Calculated properties

We ran r2SCAN+rVV10 on a bilayer of SnSSe (S-Sn-Se from the bottom) with its upper layer shifted 7/12 of the cell's long diagonal from AbC CbA stacking (sites lettered from the bottom, anions in capitals, AbC AcB is at 1/3) (remark: not checked against measurements) and found that its stacking energy with respect to AbC AcB is 6.24 meV per unit cell, its interlayer spacing d (between the facing atomic planes) is 3.157 Å and its electrostatic potential jump from the vacuum below to the vacuum above is 538.8 mV.

We ran optB86b-vdW on an antiparallel bilayer of CdI2-type ZnBr2 in AbC CbA stacking (sites lettered from the bottom, anions in capitals) (remark: not checked against measurements; sensitive to the choice of valence shells) and found that its stacking energy with respect to AbC AcB is 57.01 meV per unit cell and its interlayer spacing d (between the facing atomic planes) is 3.800 Å.